DFT results

When N substituting for S in Hf4SeS [P-6m2] (1 in 4) is calculated with PBEsol, the ΔE$_{sub}$ is 1.00 eV. We ran r2SCAN on LuBiO$_4$ (lutetium bismuth oxide) [P2$_1$/c, no. 14] and found that its lattice parameter a is 7.671 Å, its b is 5.386 Å, its lattice parameter c is 7.666 Å, its ρ is 9.445 g/cm^3, its ⟨d$_{NN}$⟩ is 2.108 Å and its angle β between the conventional lattice vectors a and c is 95.95 degrees. We ran r2SCAN+D3(BJ)-ATM on substitutional Cd on the In site (CdIn) in indium phosphate (InPO$_4$) [I4$_1$/amd, no. 141] (1-in-6 replacement) (remark: doubtful: it includes the strain energy of another functional's geometry) and found that its ΔE$_{sub}$ is 3.39 eV. When Rh$_8$Pt intermetallic [I4/mmm, no. 139] is calculated with LDA, the electronic density of states near the Fermi level (within about 0.2 eV) is 1.396 states/eV per atom.